Formula, Symmetry, System, Method, Remark, Result
bare (0001) face of low quartz (SiO₂) terminated by siloxane groups, -, "reaction N2H4 → NHNH2* + H* (dissociative adsorption), 1.44 nm² cell", r2SCAN+rVV10, not checked against measurements, reactant E_ad (negative for exothermic adsorption) -0.40 eV; ΔE from the isolated reactants to the product at the lowest-energy site found -0.27 eV
"zb-AlN:Mg,W with Mg on 37.5% and W on 12.5% of cation sites", -, "stress-free, one quasi-random Al24Mg18W6N48 cell", HSE06 on r2SCAN+rVV10 geometries, this method missed its lab check, theoretical band gap (counting any defect levels) 1.52 eV
the reaction CH2CH* → C2H2* + H* on Al-terminated D023-ZrAl3(110), -, -, harmonic transition-state theory on r2SCAN+rVV10//rev-vdW-DF2, the same calculation in rev-vdW-DF2 missed its lab check on barriers, "log10 k_f(200 °C) in s⁻¹ 4.1; log10 k_f(300 °C) in s⁻¹ 5.6; log10 k_f(400 °C) in s⁻¹ 6.6; log10 of the reverse rate constant in s⁻¹ at 300 °C, per site at unit coverages 2.6"
tetragonal SrTiO₃, -, "manganese dopant on a titanium site, charge -1, spin 2, about C1 symmetry, nucleus: O with 1 Ti at 1.93 Å, 1 Mn at 1.95 Å and 4 Sr at 2.62 to 2.87 Å, 1.95 Å from the atom with the most spin", HSE, some of the distortion may be the host's own, spin-up minus spin-down p occupation in the atom's PAW sphere 0.005 electrons
m-HfO₂, -, "fluorine dopant on an oxygen site adjacent to a magnesium dopant on a hafnium site, charge 0, spin 1/2, on the O site with 3 Hf at a mean 2.08 Å, about C1 symmetry, nucleus: Hf with 7 O at 2.04 to 2.23 Å, 2.23 Å from the atom with the most spin", PBEsol on HSE06 geometries, this charge is never the stable one, Voronoi spin population of the atom -0.010 electrons
"4H-SiC(0001), with one H on each top Si atom", -, "etch step (*C)3Si• + CHF3(g) → (*C)3SiF + CHF2(g) (the dangling bond taking F from CHF3), 0.98 nm² cell", RPBE//r2SCAN+rVV10, not checked against measurements; on the hexagonally stacked one of this polytype's two terraces, initial-state adsorption energy E_ad (negative for binding) 0.07 eV; energy of reaction for infinitely separated reactants and products -0.96 eV; ΔE_rxn from isolated reactants to adsorbed products (before desorption) -0.88 eV; desorption energy of the gas-phase product -0.08 eV
gaseous Mo(vtms)(CO)4, -, name: tetracarbonyl(vinyltrimethylsilane)molybdenum, ωB97M-V//ωB97X-D3(BJ), not checked against measurements, first VDE of the corresponding monoanion 2.05 eV
gaseous AsCl2(NCO), -, name: dichloro(isocyanato)arsine, G0W0@ωB97X-D3(BJ)//ωB97X-D3(BJ), not checked against measurements, "binding energy of occupied level 12, counted from the highest, with levels of like energy grouped 21.3 eV; binding energy of occupied level 13, counted from the highest, with levels of like energy grouped 25.4 eV; binding energy of occupied level 14, counted from the highest, with levels of like energy grouped 26.5 eV; binding energy of occupied level 15, counted from the highest, with levels of like energy grouped 29.6 eV; binding energy of occupied level 16, counted from the highest, with levels of like energy grouped 34.8 eV"
unsupported 6-cation-layer (001) slab cleaved from ferroelectric o-ZrO₂ (Pca21), -, "polar axis c, 1×2 cell, with 2 × (OH⁻ added on the positive face and H⁺ added on the negative face), doped with 2 Gd for Zr and 1 O vacancy per 53 Å² cell, dopants in the outermost cation layer at the polarization's positive face", LDA on r2SCAN+rVV10 geometries, not checked against measurements; includes a lasting rearrangement of the host; sensitive to the arrangement of H, doping-induced change in the vacuum level difference (positive polar surface minus negative polar surface) 0.06 eV
bulk Ge (Fd-3m) containing Zn_Ge defects at a site fraction of 1.56% (6.8×10²⁰ cm⁻³), -, "periodic array of neutral dopants, at the undoped r2SCAN lattice, no spin-orbit coupling, conduction band edge taken at L", HSE06 on r2SCAN geometries, not checked against measurements, dopant-induced energy shift of the lowest-lying state split from the valence-band edge -0.811 eV; spectral weight carried by the lowest component of the split valence band maximum 8 %; doping shift ΔE_v of the second-lowest-energy component of the split VB edge 0.244 eV; spectral weight (SW) of the second lowest of the levels split from the top of the valence band 90 %
amorphous Ga-Zn oxide (Ga:Zn = 5:1), -, "Ga atom (bonded to 4 O; 3.53 Å from the defect) at an O vacancy holding one H (charge +1; as H on metal; the missing O was bonded to 3 Ga; nearest metals Ga at 1.8 Å, Ga at 2.3 Å, Ga at 3.1 Å, Zn at 3.1 Å and Ga at 3.5 Å)", LAK on r2SCAN geometries, such values missed their lab check; a learned potential made the glass, C_Q(⁷¹Ga) -22.5 MHz
sublimation Ce2(OtBu)8(s) → Ce2(OtBu)8(g), -, "molecular crystal, space group P21/c, 2 formula units per primitive cell", r2SCAN-D4//rev-vdW-DF2, the same calculation in rev-vdW-DF2 missed its lab check on differences between like compounds, sublimation energy at 0 K without ZPE 143.0 kJ mol⁻¹; molar sublimation enthalpy Δ_subH_m(298 K) 140.4 kJ mol⁻¹; D4 term of the sublimation energy excluding zero-point and thermal effects 108.1 kJ mol⁻¹
NiSi₂, Fm3̄m, "substrate-free layer, 1.24 nm thick, parallel to the (111) plane, 12 atomic layers, both faces Si-terminated and cut 0.78 Å above the next Ni layer, with 8 N atoms/nm² adsorbed in an ordered layer on the top face", r²SCAN, this method missed its lab check on elements' work functions; the adsorbed layer is unstable against desorbing as molecules, WF (avg. of top and bottom faces) 5.60 eV
ordered AlSb₀.₅As₀.₅, P4̄m2, "carbon interstitial, an ordered alloy, with the pure elements as reservoirs", r2SCAN+rVV10 with HSE06 band edges, a lower state may be missing; not checked against measurements, formation energy with the Fermi level at midgap 3.69 eV; defect charge state q (E_F at midgap) 0.00 e
the reaction Al(N(CH3)2)3* → Al(N(CH3)2)2* + N(CH3)2* on Al/Sc-terminated Al3Sc(111) precovered with 3.4 N(CH3)2 per nm², -, 2.03 nm² cell, harmonic transition-state theory on optB88-vdW//rev-vdW-DF2, "the same calculation in rev-vdW-DF2 missed its lab check on clean surfaces' barriers; the layer rearranges into a higher form than its reference, and a lower one may exist; any barrier to entering the layer is left out; may be too fast, as any rise to the separated fragments isn't counted", "log₁₀ of the reaction probability per gas-surface collision at 300 °C, without blocking by the layer -5.7"
interstitial O near the interface of orthorhombic Hf0.5Zr0.5O2(100) on amorphous SiO2, -, "1.6 Å into the orthorhombic Hf0.5Zr0.5O2 from interface 2, bonded to 2 Hf + 1 O + 1 Zr at charge +2, bonded to 1 Hf + 2 Zr at charge -2", r²SCAN, one site in one model; includes a wider rearrangement of the stack; the defect moves or rebonds away from this site; the same calculation in HSE06 missed its lab check, effective correlation energy U_eff at charge state 0 1.46 eV; effective correlation energy U_eff at charge state -1 -0.98 eV
"In-Ga-Zn oxide (amorphous, 1:1:2 metal atomic ratio)", -, "O atom (neighbours Zn at 1.86 Å (which has 3 O), Ga at 1.87 Å (4 O), Ga at 1.89 Å (4 O); 3.33 Å from the defect) at an O vacancy (charge +2; the missing O was bonded to 2 In and 1 Ga; nearest metals In at 2.3 Å, In at 2.3 Å, Ga at 3.2 Å, Ga at 3.3 Å and Ga at 3.3 Å), 1 eV broadening, energy scale calibrated to ZnO's measured peak", r2SCAN with a full core hole, not checked against measurements; a learned potential made the glass; includes a lasting rearrangement of the glass, cross section at the 1st of 4 maxima in the O K-edge NEXAFS spectrum 1.02 Mb; maximum cross-section σ_max of O K-edge absorption peak 2 of 4 0.79 Mb; O K-edge absorption cross section at the 3rd of 4 peaks 0.44 Mb; O K-edge XAS peak cross-section (peak 4 of 4) 0.40 Mb
amorphous Ga-Zn mixed oxide with a molar Ga-to-Zn ratio of 1:1, -, "Zn atom (bonded to 4 O; 2.22 Å from the defect) at interstitial H (charge -1; as a hydroxyl; nearest metals Zn at 2.2 Å, Zn at 2.4 Å, Ga at 2.5 Å, Ga at 3.0 Å and Ga at 3.0 Å)", HSE06 on r2SCAN geometries, such values missed their lab check; a learned potential made the glass; metals trap two of the electrons; includes a lasting rearrangement of the glass, nuclear quadrupole coupling constant C_Q of ⁶⁷Zn 38.7 MHz
elementary step (CH₃)₃CNH₂* → (CH₃)₃CNH* + H* on F-covered Mo(110) with 10.7 preadsorbed F atoms per nm², -, 1.12 nm² cell, r2SCAN+rVV10//rev-vdW-DF2, "the same calculation in rev-vdW-DF2 missed its lab check on clean surfaces' barriers; the layer has a lower arrangement that the search missed; the layer rearranges into a higher form than its reference, and a lower one may exist", "coverage-induced shift of the transition-state energy from its clean-surface value, both relative to the gas phase 0.23 eV"
a free-standing (100) film of 6 cation layers cut from polar orthorhombic (Pca21) Hf0.5Zr0.5O2, -, "polar axis c, Hf and Zr in alternate planes, 1×2 cell, bare, doped with 2 Ga for Hf and 1 O vacancy per 51 Å² cell, dopants in the second cation layer at the face with the lower vacuum level before doping", LDA on r2SCAN+rVV10 geometries, not checked against measurements; the doped film is only metastable, "doping energy per Ga atom, β-Ga₂O₃ source and m-HfO₂ sink 0.449 eV per Ga; vacuum-level step of the doped film minus that of the undoped film (each as the originally higher-level face minus the other) -0.04 eV"
"fluorinated α-Al2O3(0001), with 15.3 bridging F per nm²", -, "recoil ejection of AlF from the surface, kick along the outward normal to the group AlF as a whole with ligands that it shared with its neighbours, which has 3 Al-O, 2 Al-F and 1 F-Al bonds to the surface and whose Al lies 0.84 Å below the highest atom, 1.37 nm² cell at 0 K, one trajectory after a recoil of 7.416 eV, the departing fragment being the kicked atoms with any ligands that hung on them, less any that have broken away", r2SCAN molecular dynamics, "may be off, as the trajectory didn't conserve energy well", "perpendicular kinetic energy of the ejecting fragment, t = 154.67 fs 0.21 eV"
formation of Rh(PF₃)₄ and H₂O from RhH(PF₃)₄ and OH via gas-phase abstraction, -, -, PBE0-D3(BJ) on a saddle from the learned potential OrbMol-v2, not checked against measurements; DFT didn't confirm this saddle, TS electronic energy relative to isolated reactants (doublet surface) -1.3 kJ mol⁻¹
gaseous Mg(SiMe3)2, -, name: bis(trimethylsilyl)magnesium, PBE0-D3(BJ)//ωB97X-D3(BJ), not checked against measurements, IE_v 6.95 eV; adiabatic ionisation potential (AIP) 6.41 eV; adiabatic electron affinity 0.57 eV; first VDE of the corresponding monoanion 1.17 eV
a free-standing (201) film of 8 cation layers cut from antipolar orthorhombic (Pbca) Hf0.5Zr0.5O2, -, "indexed on a 10.0 × 5.2 × 5.1 Å cell, Hf and Zr in alternate planes, with 6 H2O taken up on each face per 75 Å² cell", r2SCAN+rVV10, not checked against measurements, "surface stress σ_s parallel to the 5.24 Å side of the cell (+ tensile, − compressive) -0.53 N/m; τ_⊥ (surface stress normal to the 5.24 Å cell edge, tension positive) 0.47 N/m; surface shear stress magnitude along the 5.24 Å cell vector 0.24 N/m"
splitting of surface-bound MoO₂Cl into adsorbed MoO₂ and one chlorine adatom on the silicon-terminated (110) face of Mo₃Si precovered with 8.9 oxygen atoms per square nanometer, -, 1.35 nm² cell, rev-vdW-DF2, "this method missed its lab check on clean surfaces' barriers; the layer has a lower arrangement that the search missed; the surface itself rearranges; the layer rearranges into a higher form than its reference, and a lower one may exist", "coverage-induced shift of the transition-state energy from its clean-surface value, both relative to the gas phase 0.68 eV"
splitting of molecularly adsorbed O₂ into 2 O adatoms on Hf/N-terminated HfN(100), -, -, RPBE//rev-vdW-DF2, no saddle was found on the path, "forward barrier on the proposed reaction coordinate, measured from the adsorbed reactant 0.00 eV; barrier along the proposed path, relative to the gas-phase reactant -3.60 eV"
amorphous In-Ga-Zn oxide (In:Ga:Zn = 5:1:6), -, "In atom (bonded to 5 O; 2.89 Å from the defect) at an O vacancy (charge 0; the missing O was bonded to 3 In and 1 Zn; nearest metals Zn at 1.6 Å, In at 2.1 Å, In at 2.3 Å, In at 2.8 Å and In at 2.9 Å)", r²SCAN, "such values missed their lab check, which had only other elements; a learned potential made the glass", ¹¹⁵In quadrupole coupling C_Q (eQV_zz/h) -155 MHz; asymmetry parameter of the nuclear quadrupole interaction 0.86
Al(CH₃)(iPr-amd) adsorbed on Al-terminated NiAl(100), -, "iPr-amd: N,N'-diisopropylacetamidinate", rev-vdW-DF2, this method missed its lab check, formation energy w.r.t. Al(s) + CH₄(g) + NH₃(g) + H₂(g) 3.87 eV
gaseous GeEt2Cl2, -, name: dichlorodiethylgermane, G0W0@ωB97X-D3(BJ)//ωB97X-D3(BJ), -, "binding energy of occupied level 13, counted from the highest, with levels of like energy grouped 17.2 eV"
a free-standing (0001) film of 6 cation layers cut from hexagonal (P-3m1) La2O3, -, "indexed on a 3.9 × 3.9 × 6.1 Å cell, 2×2 cell, bare, doped with 1 Si for La and 1 N for O per 53 Å² cell, dopants in the middle layers", r2SCAN+rVV10, not checked against measurements, shortest Si–N distance 1.75 Å; average change in host bond vectors far from the dopant sites 0.15 Å
GaP, -, "magnesium dopant on a gallium site adjacent to a gallium-site vacancy, charge -2", r²SCAN, -, "P Bader charge (one atom, 1.5 Å from the defect center) -0.69 e; P Bader charge averaged over 2 atoms located 2.8 Å from the center of the defect -0.73 e; P Bader charge averaged over 2 atoms located 3.2 Å from the center of the defect -1.06 e; Ga Bader charge averaged over 2 atoms located 3.3 Å from the center of the defect 0.75 e; Ga Bader charge averaged over 2 atoms located 3.4 Å from the center of the defect 0.78 e; P Bader charge (one atom, 3.4 Å from the defect center) -0.51 e"
reaction CH3OH* → CH3* + OH* on Ru(10-15) precovered with 1.2 dmbd per nm², -, "1.69 nm² cell, dmbd: 2,3-dimethylbutadiene", optB88-vdW//rev-vdW-DF2, the same calculation in rev-vdW-DF2 missed its lab check on clean surfaces' barriers; the clean surface was searched harder than the layer; the clean surface's cell may differ in width, "coverage-induced shift of the transition-state energy from its clean-surface value, both relative to the gas phase 0.15 eV"